Computed values

Q: What does DFT-r2SCAN give for AgUVO6 (P21/c)?
A: The conduction-band effective mass is 6.60 m0.

Q: What does r2SCAN+rVV10 shifted to the HSE06 gap give for C9H13ClN2O6 (P21)?
A: The n(0) is 1.71, the electronic dielectric constant is 2.93, the n(589 nm) is 1.76, the zero-frequency electronic birefringence Δn(0) is 0.211, the Δn at 589 nm is 0.266 and the Abbe number is 18.

Task: estimate the DFT-r2SCAN result for Ca2Si9B36C (Cm).
Answer: ρ × λ (worst axis) 61.1 ×10⁻¹⁶ Ω m²

Task: estimate the DFT-r2SCAN result for ScBC (Immm).
Answer: minimum C–C interatomic distance 1.59 Å, B–C nearest-neighbor distance 1.68 Å and Sc–B nearest-neighbor distance 2.47 Å